DFT results

We ran SG4 on Mg substituting for In (4-fold site) in Ni3In7 (space group Im-3m) (1 in 28) (remark: doubtful: it includes the strain energy of another functional's geometry) and found that its substitution energy is 0.04 eV.

We ran HSE06 on a neutral O vacancy in Cu6SnO8 (space group Fm-3m) (30-atom cell, from the pure elements) (remark: doubtful: it includes the strain energy of another functional's geometry) and found that its defect formation energy is 0.98 eV.

When orthorhombic Ir₆NiGa₅ (001) (space group Immm) (film 6.4 angstroms in thickness) is calculated with HSE06, the density of states within about 0.2 eV of the Fermi level is 0.435 states/eV per atom, the spin polarisation near the Fermi level is 5.44 % and the largest spin moment on one atom is 1.283 μB.

We ran r²SCAN on neutral antisite indium on the lanthanum sublattice (In_{La}) in trigonal La₃Rh₂CuIn₃ (space group P31m) (27-atom supercell) and found that its mean outward shift of the defect site's first shell of neighbours is -0.086 Å and its largest shift of a host atom is 0.215 Å.

When the neutral antimony self-interstitial (Sbᵢ) in rhombohedral BaCaSbBr (space group R-3m) (supercell size: 32 atoms, reference: pure elements) is calculated with HSE06 (remark: doubtful: it includes the strain energy of another functional's geometry), the defect formation energy is 1.33 eV.

When tetragonal CeSbTe (001) (space group P4/nmm) (film 9.0 angstroms in thickness) is calculated with PBEsol+SOC, the density of states within about 0.2 eV of the Fermi level is 3.029 states/eV per atom, the largest spin moment on one atom is 0.536 μB and the largest orbital moment on one atom, in size is 0.766 μB.

When a sheet of Sn4SSe7 is calculated with PBEsol (remark: doubtful), the electron affinity is 5.23 eV.

We ran r²SCAN on monoclinic Sc₂AlNbO₇ (space group Cm) and found that its mean electron mass is 2.10 m_e.

We ran v2-sregTM on hexagonal ordered ScTe₀.₅Se₀.₅ (space group P-6m2) and found that its density of states within about 0.2 eV of the Fermi level is 0.692 states/eV per atom and its mean Fermi velocity is 2.934 10⁵ m/s.

When monoclinic Zn₃Cd₃SeSTe₄ (space group Cm) is calculated with MACE-MPA-0 (machine-learned potential), the energy of formation is -0.52 eV/atom.

We ran r2SCAN+SOC on the neutral nitrogen interstitial (Nᵢ) in monoclinic PtPd₅ (space group C2/m) (36-atom supercell) and found that its density of states within about 0.4 eV of the Fermi level is 1.373 states/eV per atom.

We ran BLYP+U on ruthenium incorporated on the bismuth sublattice (Ru_{Bi}) in hexagonal Bi₂Si₃O₉ (space group P6₃/m) (substituted fraction x = 1/4) and found that its calculated widest gap near the Fermi level is 1.208 eV and its calculated gap between filled and empty levels is 0.000 eV.

We ran LDA on orthorhombic Mg₂Y₂Cu (100) (space group Ibam) (film 12.7 angstroms in thickness) (remark: doubtful: it includes the strain energy of another functional's geometry) and found that its surface energy is 1.22 J/m2.

When orthorhombic CrPdAs (space group Pnma) is calculated with r2SCAN+SOC, the net moment is 1.06 μB/atom.

When the (001) surface of ZrNiSi (space group P4/nmm) (12.7 Å film) is calculated with r2SCAN+rVV10, the density of states within about 0.2 eV of the Fermi level is 0.517 states/eV per atom.

We ran r²SCAN on neutral antisite niobium on the palladium sublattice (Nb_{Pd}) in hexagonal NbPdGe (space group P-62m) (27-atom supercell) and found that its density of states within about 0.4 eV of the Fermi level is 0.600 states/eV per atom.